Relaxed structures from a DFT study of these cases:
- tetrakis(dimethylamido)hafnium adsorbed on a full inhibitor layer of pyridine (bound by pyridine → C5H4N* + H*; 2.0 per nm²) on amorphous MoO3 with 4.1 OH per nm² (a model of molybdenum's native oxide)
- the reaction Hf(NMe2)4 → Hf(NMe2)3* + NMe2* (Hf(NMe2)4 = tetrakis(dimethylamido)hafnium) at a full inhibitor layer of pyridine (bound by pyridine → C5H4N* + H*; 2.0 per nm²) on amorphous MoO3 with 4.1 OH per nm² (a model of molybdenum's native oxide)
- the reaction [C5H4N]H* + Hf(NMe2)4 → [C5H4N]Hf(NMe2)3* + HNMe2 (Hf(NMe2)4 = tetrakis(dimethylamido)hafnium) at a full inhibitor layer of pyridine (bound by pyridine → C5H4N* + H*; 2.0 per nm²) on amorphous MoO3 with 4.1 OH per nm² (a model of molybdenum's native oxide)
- the reaction O-H* + Hf(NMe2)4 → O-Hf(NMe2)3* + HNMe2 (Hf(NMe2)4 = tetrakis(dimethylamido)hafnium) at a full inhibitor layer of pyridine (bound by pyridine → C5H4N* + H*; 2.0 per nm²) on amorphous MoO3 with 4.1 OH per nm² (a model of molybdenum's native oxide)
- tetrakis(dimethylamido)hafnium adsorbed on a full inhibitor layer of pyridine (bound by pyridine → C5H4N* + H*; 2.0 per nm²), less one molecule per cell, on amorphous MoO3 with 4.1 OH per nm² (a model of molybdenum's native oxide)
- the reaction Hf(NMe2)4 → Hf(NMe2)3* + NMe2* (Hf(NMe2)4 = tetrakis(dimethylamido)hafnium) at a full inhibitor layer of pyridine (bound by pyridine → C5H4N* + H*; 2.0 per nm²), less one molecule per cell, on amorphous MoO3 with 4.1 OH per nm² (a model of molybdenum's native oxide)
- the reaction [C5H4N]H* + Hf(NMe2)4 → [C5H4N]Hf(NMe2)3* + HNMe2 (Hf(NMe2)4 = tetrakis(dimethylamido)hafnium) at a full inhibitor layer of pyridine (bound by pyridine → C5H4N* + H*; 2.0 per nm²), less one molecule per cell, on amorphous MoO3 with 4.1 OH per nm² (a model of molybdenum's native oxide)
- the reaction O-H* + Hf(NMe2)4 → O-Hf(NMe2)3* + HNMe2 (Hf(NMe2)4 = tetrakis(dimethylamido)hafnium) at a full inhibitor layer of pyridine (bound by pyridine → C5H4N* + H*; 2.0 per nm²), less one molecule per cell, on amorphous MoO3 with 4.1 OH per nm² (a model of molybdenum's native oxide)

They can include metastable forms and reference structures, such as a clean host or a free molecule. Learned potentials proposed many of the starting structures, and made any amorphous part.

A slab (C15H21Mo24N3O75), relaxed in r2SCAN+rVV10 with the first 43 atoms held:
138
Lattice="13 0 0 -6.5 11.2583 0 0 0 27.5" pbc="T T F"
O -2.151 4.494 6
O -0.95 9.185 7.229
O 8.567 1.091 7.396
Mo -2.117 4.834 7.626
O -1.539 6.527 7.747
O 6.435 5.624 7.984
O 9.152 5.327 8.115
O -0.499 4.087 8.322
O 10.257 3.019 8.43
O 5.813 8.746 8.506
O 2.169 2.164 8.592
O 3.189 4.625 8.637
Mo -1.074 8.255 8.609
O 0.763 7.199 8.722
Mo 8.963 1.84 8.828
O 2.924 8.847 8.979
O 7.749 3.328 9.081
Mo 7.602 5.463 9.164
O -2.623 8.65 9.317
O 4.824 2.537 9.488
Mo 2.947 3.269 9.6
O 0.022 9.267 9.84
O 9.829 0.616 9.915
O -0.38 1.605 9.937
O 7.693 7.056 9.885
Mo 1.635 8.255 9.87
Mo -0.291 3.282 9.985
O -5.095 9.765 10.029
O 7.378 1.193 10.089
Mo 6.277 8.704 10.109
O -2.503 11.09 10.23
Mo 6.331 2.698 10.397
O 1.331 3.843 10.587
O 6.424 4.612 10.554
O -1.199 6.78 10.633
O 5.244 7.024 10.683
O 5.21 9.742 10.907
Mo -3.538 9.984 10.949
O 9.081 5.018 10.977
O -1.529 3.874 11.064
O 2.178 7.141 11.236
O 3.85 4.557 11.278
O 2.118 9.838 11.312
Mo 9.006 0.245 11.628
O 2.904 2.078 11.618
O 9.038 2.482 11.7
Mo 4.931 5.746 11.892
O -2.675 8.599 11.995
O 5.898 2.331 12.082
Mo 9.712 4.031 12.242
Mo -1.436 7.287 12.238
O 7.222 8.245 12.346
O -4.136 10.877 12.328
O 10.334 0.221 12.677
O 0.212 7.837 12.681
O 7.612 0.496 12.845
O -2.028 5.76 12.958
O 6.124 5.13 13.104
O 3.921 6.677 13.109
Mo 2.023 7.123 13.218
Mo 2.728 1.742 13.34
O 11.131 2.954 13.403
O 0.819 2.59 13.535
O 4.475 0.655 13.697
Mo 6.21 1.341 13.72
O 8.774 4.439 13.682
O 1.409 5.683 13.866
O 3.431 3.075 14.097
Mo 7.162 8.387 14.066
H 3.561 11.048 14.317
H -1.476 5.273 14.358
O -1.683 8.038 14.373
O 2.148 8.281 14.469
Mo -0.619 2.651 14.606
O 5.733 9.343 14.565
O 6.639 2.81 14.686
O -4.369 9.109 14.729
O 2.092 0.669 14.875
Mo 6.823 4.721 14.941
O 7.242 6.765 14.858
H -2.18 10.845 14.869
O 12.236 1.001 15.067
O -1.28 4.786 15.206
O 0.215 11.249 15.211
O 3.464 10.937 15.287
H 8.687 6.762 15.622
O -2.361 10.364 15.757
O 5.48 4.952 15.899
Mo -2.344 8.394 15.914
O -3.393 6.709 16
H 10.034 2.015 16.097
O 10.603 2.798 16.072
H 0.038 5.495 16.111
H 1.801 9.714 16.079
O 0.564 3.123 16.229
Mo 5.033 10.32 16.18
O 8.22 4.494 16.251
Mo 10.069 4.674 16.39
Mo -4.285 10.925 16.398
C 0.433 11.162 16.452
N 0.92 5.351 16.621
C 1.325 4.058 16.685
N 1.314 10.192 16.846
O -6.083 10.541 16.753
H 1.217 7.363 16.87
C 1.659 6.394 17.042
O -1.103 8.039 17
O 4.559 8.979 17.086
H 5.642 1.455 17.172
H 2.906 2.783 17.333
C 2.568 3.808 17.287
O -3.784 9.105 17.307
C 6.343 0.686 17.469
H -4.531 8.544 17.543
C 2.877 6.181 17.626
O 10.859 0.393 17.66
O 2.61 0.732 17.66
C 3.322 4.86 17.751
H 3.496 7.018 17.916
H 0.281 0.626 18.003
O -2.467 4.912 17.978
C 1.641 9.955 18.128
H 4.294 4.665 18.185
H 2.388 9.19 18.287
C 11.396 1.2 18.485
N -0.249 1.258 18.614
C 6.65 0.434 18.783
C 1.063 10.683 19.131
H 9.566 2.045 19.194
C 10.642 2.071 19.299
C 0.395 2.123 19.425
H 1.473 2.067 19.389
H 6.178 1.023 19.561
C 11.281 2.954 20.13
C -0.317 2.99 20.204
H 1.321 10.482 20.16
H 10.696 3.65 20.717
H 0.199 3.692 20.842

A slab (C18H40HfMo24N6O75, net moment 2 μB), relaxed in r2SCAN+rVV10 with the first 43 atoms held:
164
Lattice="13 0 0 -6.5 11.2583 0 0 0 30" pbc="T T F"
O -2.151 4.494 6
O -0.95 9.185 7.229
O 8.567 1.091 7.396
Mo -2.117 4.834 7.626
O -1.539 6.527 7.747
O 6.435 5.624 7.984
O 9.152 5.327 8.115
O -0.499 4.087 8.322
O 10.257 3.019 8.43
O 5.813 8.746 8.506
O 2.169 2.164 8.592
O 3.189 4.625 8.637
Mo -1.074 8.255 8.609
O 0.763 7.199 8.722
Mo 8.963 1.84 8.828
O 2.924 8.847 8.979
O 7.749 3.328 9.081
Mo 7.602 5.463 9.164
O -2.623 8.65 9.317
O 4.824 2.537 9.488
Mo 2.947 3.269 9.6
O 0.022 9.267 9.84
O 9.829 0.616 9.915
O -0.38 1.605 9.937
O 7.693 7.056 9.885
Mo 1.635 8.255 9.87
Mo -0.291 3.282 9.985
O -5.095 9.765 10.029
O 7.378 1.193 10.089
Mo 6.277 8.704 10.109
O -2.503 11.09 10.23
Mo 6.331 2.698 10.397
O 1.331 3.843 10.587
O 6.424 4.612 10.554
O -1.199 6.78 10.633
O 5.244 7.024 10.683
O 5.21 9.742 10.908
Mo -3.538 9.984 10.949
O 9.081 5.018 10.977
O -1.529 3.874 11.064
O 2.178 7.141 11.236
O 3.85 4.557 11.278
O 2.118 9.838 11.312
Mo 9.002 0.247 11.648
O 2.879 2.09 11.599
O 8.996 2.475 11.694
Mo 4.953 5.737 11.888
O -2.696 8.588 11.99
O 5.902 2.306 12.068
Mo 9.723 4.007 12.22
Mo -1.449 7.275 12.246
O -4.132 10.896 12.33
O 7.133 8.294 12.411
O 10.327 0.216 12.665
O 0.212 7.803 12.702
O 7.597 0.456 12.909
O -2 5.754 12.974
O 6.157 5.159 13.105
O 3.919 6.65 13.095
Mo 2.028 7.125 13.179
Mo 2.77 1.736 13.301
O 11.141 2.85 13.31
O 4.431 0.707 13.635
O 0.839 2.397 13.644
Mo 6.21 1.342 13.732
O 8.837 4.417 13.682
O 1.465 5.688 13.906
O 3.451 3.12 13.99
Mo 7.155 8.354 14.146
O 2.263 8.348 14.348
H -1.224 5.104 14.407
O -1.701 8.083 14.391
Mo -0.736 2.39 14.581
O 6.694 2.834 14.611
O 5.712 9.119 14.801
O -4.412 9.179 14.776
O 12.026 0.706 14.877
Mo 6.912 4.72 14.933
O 7.415 6.699 14.86
O 2.205 0.722 15.033
H 3.017 9.633 14.981
H -2.156 10.756 14.978
O -1.146 4.526 15.196
H 1.57 4.385 15.255
O 6.643 0.226 15.414
O 3.344 10.37 15.558
H 8.789 6.673 15.659
O 10.539 2.624 15.93
O 5.572 4.938 15.902
O -2.354 10.343 15.856
H 3.32 5.602 16.045
Mo -2.324 8.337 15.971
O -3.297 6.633 16.072
N 1.804 4.227 16.239
O 8.301 4.436 16.235
Mo 10.164 4.533 16.342
O 0.228 2.577 16.382
Mo 4.988 10.433 16.448
Mo -4.297 10.913 16.449
C 6.788 0.679 16.604
H 10.517 1.932 16.622
C 2.815 4.956 16.746
O -6.041 10.55 16.703
H 2.103 11.03 16.695
H 4.961 1.793 16.803
H 2.885 7.813 16.898
H 1.409 8.784 16.933
C 1.081 3.338 16.964
O -1.062 7.992 17.013
N 7.931 0.325 17.252
C 5.876 1.495 17.298
O -3.755 9.087 17.332
O 11.076 0.499 17.448
H 1.354 7.128 17.498
H 6.566 7.687 17.496
C 1.99 8.027 17.481
O 4.835 9.099 17.548
O 2.627 0.654 17.736
H -4.46 8.521 17.68
H 6.871 5.977 17.834
O -2.337 4.644 17.923
C 3.155 4.844 18.068
C 1.357 3.252 18.338
C 6.764 6.969 18.295
C 8.224 0.698 18.514
H 3.976 5.436 18.457
C 6.162 1.889 18.584
H 7.755 7.185 18.753
N 2.331 8.466 18.816
H 9.164 0.331 18.901
H 0.767 2.564 18.926
C 2.385 3.995 18.873
H 5.453 2.514 19.115
H 0.514 9.529 19.057
C 7.35 1.487 19.213
N 5.72 6.993 19.293
H -0.079 0.275 19.391
H 6.895 9.837 19.52
H 0.475 7.875 19.647
Hf 4.25 8.464 19.636
C 1.123 8.761 19.56
H 6.006 4.942 19.735
H 2.607 3.911 19.931
C 6.359 10.641 20.034
H 7.587 1.786 20.223
C 5.974 5.923 20.243
N 4.988 10.259 20.294
H 10.748 0.976 20.494
H 1.36 9.11 20.567
H 6.948 6.04 20.743
H 2.187 6.47 20.681
C 10.78 0.015 21.035
H 5.203 5.891 21.012
H -6.096 10.859 20.965
H 3.252 10.957 21.236
N 3.613 7.79 21.477
C 2.64 6.732 21.64
H 11.256 0.216 22.008
H 3.094 5.819 22.064
H 1.829 7.024 22.326
H 4.93 8.936 22.637
C 4.202 8.132 22.754
H 4.718 7.271 23.21
H 3.438 8.46 23.477

A slab (C18H40HfMo24N6O75, net moment 2 μB), relaxed in r2SCAN+rVV10 with the first 43 atoms held:
164
Lattice="13 0 0 -6.5 11.2583 0 0 0 30" pbc="T T F"
O -2.151 4.494 6
O -0.95 9.185 7.229
O 8.567 1.091 7.396
Mo -2.117 4.834 7.626
O -1.539 6.527 7.747
O 6.435 5.624 7.984
O 9.152 5.327 8.115
O -0.499 4.087 8.322
O 10.257 3.019 8.43
O 5.813 8.746 8.506
O 2.169 2.164 8.592
O 3.189 4.625 8.637
Mo -1.074 8.255 8.609
O 0.763 7.199 8.722
Mo 8.963 1.84 8.828
O 2.924 8.847 8.979
O 7.749 3.328 9.081
Mo 7.602 5.463 9.164
O -2.623 8.65 9.317
O 4.824 2.537 9.488
Mo 2.947 3.269 9.6
O 0.022 9.267 9.84
O 9.829 0.616 9.915
O -0.38 1.605 9.937
O 7.693 7.056 9.885
Mo 1.635 8.255 9.87
Mo -0.291 3.282 9.985
O -5.095 9.765 10.029
O 7.378 1.193 10.089
Mo 6.277 8.704 10.109
O -2.503 11.09 10.23
Mo 6.331 2.698 10.397
O 1.331 3.843 10.587
O 6.424 4.612 10.554
O -1.199 6.78 10.633
O 5.244 7.024 10.683
O 5.21 9.742 10.908
Mo -3.538 9.984 10.949
O 9.081 5.018 10.977
O -1.529 3.874 11.064
O 2.178 7.141 11.236
O 3.85 4.557 11.278
O 2.118 9.838 11.312
Mo 9.002 0.247 11.648
O 2.879 2.09 11.6
O 9.001 2.475 11.694
Mo 4.953 5.738 11.888
O -2.696 8.588 11.991
O 5.901 2.304 12.067
Mo 9.722 4.008 12.222
Mo -1.45 7.273 12.246
O -4.132 10.894 12.33
O 7.133 8.292 12.413
O 10.328 0.216 12.665
O 0.21 7.799 12.705
O 7.596 0.452 12.907
O -2.004 5.753 12.974
O 6.154 5.161 13.106
O 3.918 6.65 13.095
Mo 2.027 7.12 13.18
Mo 2.77 1.741 13.303
O 11.141 2.857 13.316
O 4.427 0.708 13.637
O 0.84 2.4 13.643
Mo 6.209 1.339 13.73
O 8.829 4.42 13.68
O 1.464 5.678 13.898
O 3.449 3.126 13.989
Mo 7.155 8.355 14.147
H -1.227 5.11 14.412
O -1.704 8.081 14.394
O 2.258 8.336 14.357
Mo -0.734 2.395 14.585
O 6.698 2.829 14.607
O 5.711 9.12 14.802
O -4.412 9.182 14.775
O 12.025 0.711 14.881
Mo 6.916 4.716 14.933
O 7.416 6.699 14.864
O 2.205 0.724 15.034
H 3.015 9.625 14.985
H -2.157 10.758 14.981
O -1.144 4.534 15.202
H 1.578 4.4 15.259
O 6.639 0.224 15.415
O 3.342 10.363 15.559
H 8.789 6.672 15.663
O 10.553 2.628 15.941
O 5.574 4.929 15.901
O -2.356 10.344 15.859
Mo -2.324 8.338 15.974
H 3.321 5.622 16.055
O -3.296 6.633 16.075
N 1.811 4.241 16.243
O 8.309 4.435 16.234
O 0.239 2.586 16.38
Mo 10.171 4.537 16.354
Mo 4.986 10.431 16.448
Mo -4.298 10.914 16.449
C 6.786 0.686 16.601
H 10.53 1.931 16.629
O -6.043 10.551 16.7
H 2.098 11.031 16.699
H 4.965 1.81 16.791
C 2.818 4.973 16.755
H 2.881 7.829 16.923
C 1.091 3.345 16.965
O -1.062 7.994 17.015
H 1.402 8.796 16.957
N 7.929 0.335 17.25
C 5.88 1.515 17.288
O -3.761 9.084 17.332
O 11.075 0.499 17.446
H 1.356 7.146 17.54
H 6.528 7.639 17.489
C 1.989 8.047 17.511
O 4.838 9.102 17.554
O 2.625 0.652 17.738
H -4.47 8.517 17.669
O -2.335 4.648 17.936
H 6.81 5.935 17.868
C 3.155 4.861 18.077
C 1.364 3.259 18.34
C 6.733 6.941 18.304
C 8.226 0.722 18.508
H 3.971 5.456 18.471
C 6.171 1.925 18.567
H 7.738 7.151 18.73
N 2.337 8.501 18.838
H 9.166 0.357 18.896
H 0.776 2.567 18.925
C 2.389 4.005 18.878
H 5.467 2.562 19.091
H 0.515 9.557 19.077
C 7.359 1.526 19.197
N 5.715 7.011 19.326
H -0.041 0.279 19.354
H 6.921 9.84 19.528
C 1.131 8.798 19.585
H 0.488 7.909 19.686
Hf 4.258 8.499 19.655
H 5.97 4.969 19.828
H 2.608 3.92 19.936
C 6.388 10.662 20.019
H 7.602 1.839 20.202
C 5.978 5.967 20.301
N 5.014 10.297 20.284
H 10.787 1.023 20.43
H 1.371 9.16 20.587
H 2.236 6.499 20.712
H 6.974 6.079 20.761
H -6.069 10.9 20.946
C 10.812 0.077 20.997
H 5.237 5.98 21.1
H 3.281 11.031 21.206
N 3.622 7.861 21.509
C 2.662 6.792 21.675
H 11.289 0.3 21.964
H 3.121 5.897 22.131
H 1.83 7.086 22.334
H 4.895 9.056 22.668
C 4.176 8.245 22.789
H 4.695 7.404 23.279
H 3.392 8.579 23.486

A slab (C18H40HfMo24N6O75, net moment 2 μB), relaxed in r2SCAN+rVV10 with the first 43 atoms held:
164
Lattice="13 0 0 -6.5 11.2583 0 0 0 30" pbc="T T F"
O -2.151 4.494 6
O -0.95 9.185 7.229
O 8.567 1.091 7.396
Mo -2.117 4.834 7.626
O -1.539 6.527 7.747
O 6.435 5.624 7.984
O 9.152 5.327 8.115
O -0.499 4.087 8.322
O 10.257 3.019 8.43
O 5.813 8.746 8.506
O 2.169 2.164 8.592
O 3.189 4.625 8.637
Mo -1.074 8.255 8.609
O 0.763 7.199 8.722
Mo 8.963 1.84 8.828
O 2.924 8.847 8.979
O 7.749 3.328 9.081
Mo 7.602 5.463 9.164
O -2.623 8.65 9.317
O 4.824 2.537 9.488
Mo 2.947 3.269 9.6
O 0.022 9.267 9.84
O 9.829 0.616 9.915
O -0.38 1.605 9.937
O 7.693 7.056 9.885
Mo 1.635 8.255 9.87
Mo -0.291 3.282 9.985
O -5.095 9.765 10.029
O 7.378 1.193 10.089
Mo 6.277 8.704 10.109
O -2.503 11.09 10.23
Mo 6.331 2.698 10.397
O 1.331 3.843 10.587
O 6.424 4.612 10.554
O -1.199 6.78 10.633
O 5.244 7.024 10.683
O 5.21 9.742 10.908
Mo -3.538 9.984 10.949
O 9.081 5.018 10.977
O -1.529 3.874 11.064
O 2.178 7.141 11.236
O 3.85 4.557 11.278
O 2.118 9.838 11.312
Mo 9.001 0.248 11.649
O 2.88 2.093 11.581
O 8.978 2.48 11.706
Mo 4.947 5.735 11.884
O -2.68 8.609 12.018
O 5.897 2.297 12.059
Mo 9.716 4.008 12.23
Mo -1.426 7.298 12.242
O -4.155 10.888 12.321
O 7.141 8.271 12.426
O 10.325 0.22 12.668
O 0.236 7.829 12.694
O 7.589 0.437 12.907
O -1.997 5.798 12.981
O 6.107 5.092 13.112
O 3.931 6.673 13.088
Mo 2.041 7.146 13.186
Mo 2.736 1.707 13.281
O 11.124 2.863 13.323
O 0.817 2.389 13.548
O 4.43 0.687 13.552
Mo 6.188 1.317 13.711
O 8.85 4.438 13.699
O 1.465 5.693 13.875
O 3.408 3.06 14.035
Mo 7.098 8.341 14.156
H -1.269 5.159 14.405
O 2.27 8.331 14.396
O -1.592 8.161 14.47
Mo -0.704 2.435 14.566
O 6.647 2.819 14.595
O 5.724 9.242 14.752
H -2.166 10.761 14.828
O 2.141 0.592 14.905
O 12.069 0.772 14.918
O 7.156 6.678 14.862
O -4.361 8.946 14.881
Mo 6.755 4.69 14.971
H 3.012 9.726 15.063
O -1.202 4.569 15.186
O 6.652 0.282 15.445
H 1.498 4.784 15.362
H 8.698 6.574 15.371
O 3.361 10.465 15.611
O -2.364 10.374 15.714
O -3.391 6.552 15.762
Mo -2.553 8.356 15.879
O 10.59 2.639 15.982
O 5.415 4.849 15.952
O 8.192 4.408 16.204
O 0.395 2.717 16.274
Mo 10.065 4.54 16.26
N 1.606 4.654 16.378
H 2.733 6.382 16.432
Mo 5.016 10.418 16.519
Mo -4.258 10.966 16.459
H 8.737 0.273 16.611
C 6.805 0.89 16.563
H 10.617 1.951 16.677
O -6.006 10.579 16.742
H 4.83 1.695 16.794
C 1.007 3.593 16.978
C 2.31 5.593 17.041
N 8.038 0.828 17.134
C 5.813 1.625 17.238
O -1.619 7.808 17.224
O -3.643 9.328 17.387
H 0.088 9.404 17.415
O 4.879 9.018 17.465
O 11.122 0.475 17.56
O 2.641 0.903 17.58
H 8.064 6.542 17.629
O -2.509 4.753 17.851
H 6.354 6.747 18.066
C 8.342 1.417 18.311
C 6.109 2.238 18.431
C 1.128 3.492 18.376
C 2.451 5.514 18.4
H 7.603 8.719 18.42
C 7.379 6.728 18.453
H 0.889 8.297 18.535
C 0.374 9.271 18.457
H 9.356 1.272 18.656
H 1.123 10.034 18.701
H 0.655 2.649 18.858
H 5.339 2.806 18.939
H 3.015 6.272 18.923
C 7.393 2.136 18.985
C 1.842 4.443 19.068
N 7.737 7.991 19.117
H 7.476 5.899 19.155
Hf -2.695 8.651 19.215
N -0.755 9.374 19.365
H 3.803 0.358 19.614
H -0.37 6.83 19.606
H -1.091 5.232 19.825
H 5.753 8.232 19.839
H 7.648 2.61 19.922
H 1.927 4.363 20.145
N -2.408 6.847 20.149
C -1.079 6.261 20.208
C 6.787 8.292 20.196
H 9.572 5.01 20.363
C 3.389 0.089 20.587
H 6.979 9.295 20.571
H 2.458 0.663 20.72
C -0.238 9.674 20.692
N -3.345 9.922 20.677
H 0.278 10.647 20.712
C -3.338 5.995 20.849
H 8.672 6.444 20.897
H 6.915 7.584 21.017
H 0.498 8.918 21.01
H -0.704 6.226 21.243
H 4.097 0.427 21.362
H -1.034 9.691 21.435
H -3.004 5.816 21.883
C -3.764 9.549 22.007
H -3.938 8.474 22.078
H -4.69 10.063 22.309
H -2.999 9.812 22.757

A slab (C18H40HfMo24N6O75, net moment 2 μB), relaxed in r2SCAN+rVV10 with the first 43 atoms held:
164
Lattice="13 0 0 -6.5 11.2583 0 0 0 30" pbc="T T F"
O -2.151 4.494 6
O -0.95 9.185 7.229
O 8.567 1.091 7.396
Mo -2.117 4.834 7.626
O -1.539 6.527 7.747
O 6.435 5.624 7.984
O 9.152 5.327 8.115
O -0.499 4.087 8.322
O 10.257 3.019 8.43
O 5.813 8.746 8.506
O 2.169 2.164 8.592
O 3.189 4.625 8.637
Mo -1.074 8.255 8.609
O 0.763 7.199 8.722
Mo 8.963 1.84 8.828
O 2.924 8.847 8.979
O 7.749 3.328 9.081
Mo 7.602 5.463 9.164
O -2.623 8.65 9.317
O 4.824 2.537 9.488
Mo 2.947 3.269 9.6
O 0.022 9.267 9.84
O 9.829 0.616 9.915
O -0.38 1.605 9.937
O 7.693 7.056 9.885
Mo 1.635 8.255 9.87
Mo -0.291 3.282 9.985
O -5.095 9.765 10.029
O 7.378 1.193 10.089
Mo 6.277 8.704 10.109
O -2.503 11.09 10.23
Mo 6.331 2.698 10.397
O 1.331 3.843 10.587
O 6.424 4.612 10.554
O -1.199 6.78 10.633
O 5.244 7.024 10.683
O 5.21 9.742 10.908
Mo -3.538 9.984 10.949
O 9.081 5.018 10.977
O -1.529 3.874 11.064
O 2.178 7.141 11.236
O 3.85 4.557 11.278
O 2.118 9.838 11.312
O 2.941 2.103 11.571
Mo 8.995 0.248 11.65
O 9.022 2.464 11.657
Mo 4.948 5.747 11.895
O -2.754 8.538 11.95
O 5.903 2.315 12.062
Mo 9.743 3.992 12.196
Mo -1.486 7.246 12.259
O 7.156 8.217 12.317
O -4.126 10.913 12.325
O 10.327 0.196 12.654
O 0.167 7.776 12.75
O 7.61 0.491 12.938
O -1.986 5.698 12.968
O 6.189 5.27 13.126
O 3.88 6.628 13.09
Mo 1.975 7.049 13.179
Mo 2.823 1.719 13.26
O 11.183 2.734 13.279
O 4.456 0.684 13.567
O 0.903 2.153 13.581
Mo 6.198 1.377 13.734
O 8.85 4.361 13.664
O 1.406 5.552 13.77
O 3.454 3.115 13.976
Mo 7.216 8.31 14.043
O -1.94 8.131 14.333
Mo -0.7 2.185 14.517
H -1.195 4.94 14.464
O 2.19 8.157 14.464
O -4.523 9.441 14.546
O 6.606 2.914 14.584
O 5.71 8.918 14.698
O 12.049 0.51 14.778
Mo 7.01 4.759 14.936
O 7.697 6.73 14.855
H -2.028 10.224 14.946
H 2.97 9.481 15.1
O -1.106 4.301 15.202
H 1.361 4.526 15.238
O 2.489 0.78 15.294
O 6.66 0.378 15.497
H 9.096 6.426 15.568
O 3.354 10.226 15.621
O 10.652 2.329 15.931
O -2.229 9.992 15.869
O 5.739 5.116 15.961
O -3.018 6.245 16.003
H 2.948 5.928 16.06
Mo -1.928 7.886 16.066
N 1.705 4.285 16.174
O 8.398 4.258 16.202
O -0.448 7.092 16.189
O 0.369 2.414 16.265
Mo -4.189 10.6 16.254
Mo 10.259 4.233 16.387
Mo 5.055 10.156 16.434
O -5.957 10.421 16.525
C 6.926 0.988 16.588
H 10.749 1.635 16.622
H 8.729 0.046 16.664
C 2.642 5.106 16.692
H 5.136 2.157 16.774
C 1.224 3.189 16.817
H 8.282 7.925 16.824
O -3.967 8.504 17.008
N 8.117 0.699 17.183
C 6.085 1.918 17.236
O 4.989 8.757 17.375
O 11.228 0.213 17.506
H 0.367 9.43 17.498
H -0.928 10.625 17.753
C 3.153 4.875 17.94
O -3.653 10.916 17.901
O -2.314 4.269 18
C 1.725 2.934 18.108
N -1.521 8.644 18.054
C -0.508 9.691 18.112
H 3.91 5.538 18.333
H 7.408 6.812 18.256
C 8.516 1.247 18.354
C 6.49 2.499 18.412
H 0.031 7.251 18.502
H 1.345 2.066 18.623
H 8.431 5.396 18.573
H -1.618 6.592 18.631
H 9.485 0.927 18.71
C 2.675 3.766 18.652
C -1.001 7.479 18.792
H 5.849 3.229 18.893
C 7.721 2.158 18.992
C 7.972 6.282 19.031
H -0.166 9.823 19.143
Hf -3.696 9.104 19.21
H 0.004 0.378 19.392
H 3.055 3.555 19.645
H 4.852 0.311 19.678
N -4.055 7.135 19.682
H 7.221 5.917 19.752
H 5.364 9.423 19.766
N -5.552 9.784 19.817
H 8.057 2.608 19.915
H -1.027 7.702 19.866
H 1.691 0.483 19.958
H 6.364 7.991 20.012
C -5.749 11.196 20.073
C 6.278 9.049 20.248
H -2.939 5.509 20.45
N -2.648 10.039 20.705
C -1.827 11.224 20.697
C -3.447 6.424 20.791
H 0.391 0.105 21.1
H 4.18 0.787 21.244
H -0.847 11.07 21.179
H -2.705 7.042 21.3
H 6.135 9.148 21.337
H 8.8 6.124 21.538
H -3.834 8.914 22.039
C -3.1 9.726 22.048
H -3.587 10.595 22.518
H -2.271 9.416 22.704
